DFT results

[HISS] near-interface regular oxygen atom, a-SiO₂ on a-InGaZnO₄, 2.2 Å into the amorphous InGaZnO4 from interface 2, total charge +1, reaction: O-H → H on another O, sought towards the channel's middle (remark: one path at one site in one model; the products have a lower arrangement; not checked against measurements): barrier height for the reverse reaction = 0.58 eV, ΔE_rxn = 0.17 eV
[r2SCAN+rVV10] 2×1-reconstructed Si(001) with unrebonded SB steps, otherwise H-terminated, reaction CH3* + H* → CH4(g) (recombinative desorption) at two neighbouring atoms of a step's edge (Ge-CH3 and Ge-H), 4.73 nm² surface cell (remark: this method missed its lab check on barriers; a spin crossing wasn't calculated; a state with two lone dangling bonds may have a lower, spin-polarized form; its electronic state is in doubt): reverse activation energy from the adsorbed products = 1.35 eV
[RPBE] SiO₂/Si₀.₇₅Ge₀.₂₅(001) strained to Si, Si dangling bond (backed by two Si and one Ge, a centre of the Pb family) near the interface, 0.9 Å into the Si0.75Ge0.25 from interface 1, total charge 0, reaction: Si-H → bare Si + H in a nearby bond (remark: one path at one site in one model; more than one step, with one saddle converged; the products have a lower arrangement; the same calculation in HSE06 missed its lab check): barrier height for the reverse reaction = 0.48 eV
[RPBE//r2SCAN+rVV10] otherwise clean Si(001)-2×1, calculated in a cell of four dimers, reaction H* + H* → H2(g) (recombinative desorption) at neighbouring atoms of two dimers in one row (Si-H and Si-H), 1.18 nm² surface cell (remark: r2SCAN+rVV10 missed its lab check on barriers; a bare dimer is flat rather than buckled in some state; a state with two lone dangling bonds may have a lower, spin-polarized form; an unconfirmed saddle; its electronic state is in doubt): reverse activation energy from the adsorbed products = 0.15 eV